Simulation summary

Within LAK on r2SCAN geometries, a Ga atom (bonded to 4 O; to 5 O without the defect; 3.14 Å from the defect) at an O vacancy (charge 0; the missing O was bonded to 1 In, 1 Ga and 2 Zn; nearest metals Zn at 1.4 Å, Zn at 1.7 Å, In at 2.3 Å, Ga at 2.7 Å and Ga at 3.1 Å) in amorphous phase of InGaZnO4 (3 K/ps quench) (remark: such values missed their lab check; a learned potential made the glass; includes a lasting rearrangement of the glass) is found to have a ⁷¹Ga quadrupole coupling constant (C_Q) of 16.5 MHz.